Simulation summary

1. bare cubic TaN(100), distorted, etch step *NH2 + *NH → *N + NH3(g) (NH3 forming from NH2 and a neighbouring NH; once the site has reacted with 3 HCl), lateral cell area of 1.54 nm²: r2SCAN+rVV10 (remark: its electronic state is in doubt; other bonds change too; the ideal slab's distortion is peculiar to this cell; the reference surface relaxed to a lower form; the saddle covers only a later part of the step) N-H separation at the saddle point (bond formed in the reaction) 1.42 Å, interatomic N-H distance in the activated complex (bond cleaved by the reaction) 1.23 Å, N-Ta distance at the transition state, a bond that the reaction breaks, shorter of two 2.10 Å, N–Ta distance at the saddle point, longer of two bonds broken by the reaction 3.65 Å, lower bound on the imaginary frequency of the transition state 1393 1/cm